PBEsol predicts that Bi4/Ru(0001) (most stable configuration found, no reaction with the surface) (remark: the same calculation in r2SCAN+rVV10 missed its lab check; a larger cell may hold a lower, longer shape) has an E_b = [n E_adatom/slab − E_cluster/slab − (n − 1) E_slab]/n of 0.06 eV, a binding energy of one atom to the rest of the adsorbed cluster, relative to an isolated adatom (positive if bound) of 0.02 eV, a per-atom atomisation energy of the adsorbed cluster into gas-phase atoms, leaving the clean slab of 4.63 eV and a ΔE of fission into supported clusters of size 2 and 2 of 0.02 eV.